Simulation summary

crystal & symmetry & system & functional & ΔE_hydrolysis (to PH3) [eV per H₂O] \\
\hline
AlSiP3 & Pnma & anion: P & r2SCAN & -1.88 \\